{"compound": "GaPt3Fe", "space_group": "C2/c, #15", "system": "(010) slab, 7.2 Å thin film", "method": "HSEsol", "remark": "doubtful: it includes the strain energy of another functional's geometry", "surface energy [J/m2]": 2.18}
{"compound": "GaPt2Zr2", "space_group": "C2/c, #15", "system": "(100) slab, 17.7 Å thin film", "method": "LDA", "remark": "doubtful: it includes the strain energy of another functional's geometry", "surface energy [J/m2]": 2.38}
{"compound": "SnCdS2", "space_group": "P6_3mc, #186", "system": "(11-20) slab, 6.0 Å thin film", "method": "SevenNet-l3i5 (machine-learned potential)", "surface energy [J/m2]": 0.19}
{"compound": "CaBi2O4", "space_group": "C2/m", "system": "(001) surface, 18.3 Å film", "method": "SevenNet-l3i5+D3(BJ) (machine-learned potential)", "surface energy [J/m2]": 0.41}